Simulation summary

## Na2MgGeS4 (I-42m)
BLYP+D3 results
ΘD (elastic): 263.9 K

## FeBi2F8 (C2/m)
DFT (PBEsol) results
ΘD (elastic): 272.8 K

## LaBi2 (Cmce)
SevenNet-l3i5 (machine-learned potential) results
ΘD (elastic): 131.3 K

## Ga3N2As (I-4m2)
DFT-LDA results
ΘD (elastic): 437.1 K